Q: What does r2SCAN give for Cu2TiAl (space group Fm-3m) (r2SCAN structure)?
A: The areal ballistic conductance for transport normal to the (001) plane is 0.605 ×10¹⁵ S/m², the areal ballistic conductance for transport normal to the (110) plane is 0.646 ×10¹⁵ S/m² and the areal ballistic conductance for transport normal to the (111) plane is 0.691 ×10¹⁵ S/m².